Computed values

[r²SCAN-D4//ωB97X-D3(BJ)] gas-phase ion-pair formation e⁻ + Mo(O)Me → MoO⁺ + CH3⁻ + e⁻ (remark: not checked against measurements; a ground state's spin is unsure): thermodynamic energy threshold E_thr at 0 K = 10.50 eV
[harmonic transition-state theory on rev-vdW-DF2] reaction CHNC(CH3)NC* + O* → CNC(CH3)NC* + OH* on the Co(0001) surface (remark: this method missed its lab check on barriers): log₁₀(k1/s⁻¹), forward step, per site with θ = 1 for each adsorbed reactant, T = 200 °C = 3.9, log₁₀(k1/s⁻¹), forward step, per site with θ = 1 for each adsorbed reactant, T = 300 °C = 5.7, log₁₀(k1/s⁻¹), forward step, per site with θ = 1 for each adsorbed reactant, T = 400 °C = 7.0, base-10 logarithm of the per-site reverse rate constant in s⁻¹ at 300 °C and unit coverages = 2.4
[PBE0-D3(BJ)//ωB97X-D3(BJ)] AlBr2(C2H4) + Br⁺ + 2e⁻ channel in the electron ionization of gas-phase AlBr3(C2H4) (remark: not checked against measurements): thermodynamic energy threshold E_thr at 0 K = 15.29 eV
[optB88-vdW//rev-vdW-DF2] reaction Ru(CH2CHCH2)2(cod)(g) + 3 CH3CH(CH3)OH(g) → Ru(s) + 3 CH3C(CH3)O(g) + 14/3 CH3CHCH2(g), cod: 1,5-cyclooctadiene (remark: this method missed its lab check, putting depositions too far uphill): electronic energy of reaction = 0.65 eV, reaction free energy at 200 °C with each gas at 1 bar = -3.68 eV, reaction free energy at 300 °C with each gas at 1 bar = -4.50 eV, reaction free energy at 400 °C with each gas at 1 bar = -5.30 eV
[optB88-vdW//rev-vdW-DF2] *CH3C(C)OH → *CH2C(C)OH + *H over Cu(111) (remark: the same calculation in rev-vdW-DF2 missed its lab check): ETS − EIS, with the adsorbed reactant as initial state = 1.75 eV
[RPBE] rhodium silicide (RhSi) (Pnma, no. 62), rhodium-on-silicon-site plus silicon monovacancy pair (remark: the same calculation in r2SCAN missed its lab check on diffusion in compounds; a lower path may exist): activation energy for migration along [100] = 1.44 eV, Qa (E_f + Em), stoichiometric crystal at 300 °C = 5.91 eV, migration energy along the b axis = 0.77 eV, b-axis diffusion activation energy, E_f + Em, stoichiometric crystal at 300 °C = 5.25 eV, c-axis migration barrier = 1.44 eV, activation energy for diffusion along c (formation + migration), stoichiometric crystal at 300 °C = 5.91 eV
[r²SCAN on r²SCAN+rVV10 geometries] HfO2(-111) (monoclinic, fluorinated, F coverage 18.3 nm⁻²), surface Hf atom (bonded to 3 O and 4 F, and to O of the adsorbate; 2.1 Å below the adsorbate-free surface's top heavy atom) beside intact adsorbed MeOH, coverage 0.76 per nm² (remark: the surface is metastable, as it has a lower form; a bond of the surface opens): net Bader charge of the hafnium atom in the ground state = 2.73 e, final-state Bader charge of Hf, including the core-hole charge = 2.90 e
[rev-vdW-DF2//r²SCAN+rVV10] β-Si3N4(0001) with 6.0 NH2 and 6.0 NH per nm², etch step (*N)2TiF2 + H2O(g) → (*N)TiF2(OH) + *NH (H2O breaking the Ti-N back bond; once the site has reacted with 1 HF; Ti in place of the reacting Si atom; the site also has a dative bond to *NH2), 1.50 nm² cell (remark: r2SCAN+rVV10 missed its lab check on barriers): forward barrier from the adsorbed state = 0.55 eV, barrier height relative to the separated reactants = 0.05 eV, back-reaction barrier = 0.23 eV
[RPBE] Zn at the Σ13 (510)[001] symmetric tilt grain boundary in bcc Mo, one solute atom per 0.76 nm² (remark: only its sign in r2SCAN was checked against measurements): Rice-Wang change in work of separation per solute atom, solute left in its as-cleaved position (negative if embrittling) = -1.19 eV
[rev-vdW-DF2//r²SCAN+rVV10] amorphous SiO2 surface bearing 4.1 OH groups per nm², reaction O-H* + MoCl5 → O-MoCl4* + HCl at a full inhibitor layer of butanoic acid (bound by nPrCOOH + OH* → C4H7O2* + H2O; 3.4 per nm²), 1.45 nm² cell (remark: not checked against measurements; an unconfirmed saddle; one patch of a glass that a learned potential made; the slab has a lower form): TS energy relative to separated reactants = 1.71 eV, activation energy Ea referenced to the adsorbed state = 2.81 eV, transition-state energy difference between the inhibited and uninhibited surfaces (inhibited − uninhibited, each at its best site) = 2.01 eV
[DFT-HSE06] Pca2₁ Hf0.75Zr0.25O2 with 3.12% Ba on cation sites, compensated by vacancies on 1.56% of O sites, stress-free, one quasi-random Hf23Zr8BaO63 cell (remark: not checked against measurements): Hill bulk modulus, BH = 201 GPa, isotropic aggregate shear modulus, (GV + GR)/2 = 107 GPa
[r²SCAN+rVV10 + transition-state theory with a kT/h prefactor] Si_2O≡Si dangling bond near the interface in Si(001)/SiO2/HfO2, 0.5 Å into the Si from interface 4, the lower (001) face of Si against SiO2, total charge 0, reaction: among the atoms of Si-H + HF, a step that breaks Si-H, O-H and Hf-F and forms Si-F, Hf-H and H-H (remark: one path at one site in one model; a more direct path may be much lower; the start differs between HSE06 and r2SCAN; not checked against measurements): log10 of the ZPE-corrected forward rate constant in s⁻¹ at 125 °C = -6.3, log10 of the ZPE-corrected forward rate constant in s⁻¹ at 400 °C = 1.8
[harmonic transition-state theory on RPBE//rev-vdW-DF2] reaction of adsorbed Cp with adsorbed atomic O to form adsorbed cyclo[CCHCHCHCH] and adsorbed OH on Rh(111): log₁₀(k1/s⁻¹), forward step, per site with θ = 1 for each adsorbed reactant, T = 200 °C = -4.0, log₁₀(k1/s⁻¹), forward step, per site with θ = 1 for each adsorbed reactant, T = 300 °C = -1.0, log₁₀(k1/s⁻¹), forward step, per site with θ = 1 for each adsorbed reactant, T = 400 °C = 1.2, base-10 logarithm of the per-site reverse rate constant in s⁻¹ at 300 °C and unit coverages = 7.2
[ωB97X-D3(BJ)] the transition state of the gas-phase abstraction SiBr4 + H → SiBr3 + HBr, doublet path: r(Si–Br) for the bond being broken = 2.40 Å, order of the breaking silicon-bromine bond from Mayer analysis = 0.87, r_H–Br (forming bond) = 1.67 Å, Mayer bond order between the bond-forming H and Br atoms = 0.48
[DD-r²SCAN] alpha-Al2O3 (R-3c), Mn on Al's site, in its lowest form at each charge (remark: not checked against measurements): ε(0/-) − Ev = 4.74 eV, ∂(ε(0/-1) − E_VBM)/∂P = 26 meV/GPa, ∂(E_CBM − ε(0/-1))/∂P = 24 meV/GPa
[r²SCAN+rVV10] isolated slab with 12 metal-atom layers built from bulk non-polar Pbcn Hf0.5Zr0.5O2 in the (011) orientation, indexed on a 4.9 × 5.7 × 5.2 Å cell, Hf and Zr in alternate planes, bare (remark: not checked against measurements): effective coordination number (ECoN) of cation layer 1 from the higher-vacuum-level surface = 4.5, effective coordination number (ECoN) of cation layer 2 from the higher-vacuum-level surface = 5.6, effective coordination number (ECoN) of cation layer 3 from the higher-vacuum-level surface = 5.9, effective coordination number (ECoN) of cation layer 4 from the higher-vacuum-level surface = 5.8, effective coordination number (ECoN) of cation layer 5 from the higher-vacuum-level surface = 5.8, effective coordination number (ECoN) of cation layer 6 from the higher-vacuum-level surface = 5.8
[scalar-relativistic r²SCAN] two-atom system of uncharged Ar and Co in free space, lowest electronic state found, classical scattering by the repulsive part of the potential, by centre-of-mass energy (remark: not checked against measurements): transport cross section at 100 eV = 3.04 Å², transport cross section at 300 eV = 1.79 Å², transport cross section at 1000 eV = 0.958 Å², transport cross section at 3000 eV = 0.456 Å²
[r²SCAN+rVV10//rev-vdW-DF2] reaction Rh(Me-amd)* → Rh(CH3NC(CH3)NCH2)* + H* on Al/Rh-terminated RhAl(110), Me-amd: N,N'-dimethylacetamidinate (remark: this method puts whole depositions too far uphill): ΔrE for separately adsorbed species = -0.27 eV
[DFT-r2SCAN] Σ9 [1-10] (552)//(-1-12) asymmetrical tilt boundary in FCC Al: largest cavity radius, center to nearest nucleus = 2.19 Å
[RPBE//rev-vdW-DF2] the reaction SiO* → O* + Si* on Si-terminated tetragonal WSi2(112): ETS − EIS, with the adsorbed reactant as initial state = 0.46 eV, Ea,app (from the gas-phase reactant) = -1.51 eV
[r²SCAN+rVV10] (11-20)-plane 180° domain wall of wz-AlN, the armchair inversion boundary, at +1% biaxial strain across the polar axis (remark: not checked against measurements; small changes of the gap are unreliable): calculated VBM–CBM gap (of a single domain, on the supercell's k-mesh) = 4.7 eV, calculated VBM–CBM gap (with the walls, on the supercell's k-mesh) = 4.6 eV, E_VBM − E_VBM(single domain) = 0.10 eV, conduction band edge relative to a single domain's = -0.03 eV
[PBE0-D3(BJ)//ωB97X-D3(BJ)] gaseous CF3COMe, name: 1,1,1-trifluoroacetone (remark: not checked against measurements): anion VDE = 1.07 eV
[DFT-HSE06] diamond cubic silicon (Fd-3m, no. 227), silicon self-interstitial neighboring a substitutional indium atom (Si_i–In_Si), charge 0, spin 1/2, about Cs symmetry, nucleus: Si with 4 Si at 2.35 to 2.40 Å, 2.73 Å from the atom with the most spin (remark: probably depends on the cell's size; rough, as it's sensitive to the k-mesh; the isotropic part lacks core polarization): ²⁹Si isotropic hyperfine coupling constant = -4.46 MHz, anisotropic ²⁹Si hyperfine constant b (A∥ = a + 2b) = 0.70 MHz
[PBEsol ΔSCF on r²SCAN+rVV10 geometries] bare Ir(111), Ge atom (in GeH; bonded to H, and to 3 Ir of the surface) of reacted GeH4 (split into GeH (on Ir) and 3 × H (on Ir)), coverage 0.98 per nm² (remark: its lab check passed, but had no case like this; a 3p hole stands in for the 3d one; other products may be lower): EB(Ge 3d5/2) (EF = 0, calibrated to one experimental line) = 29.42 eV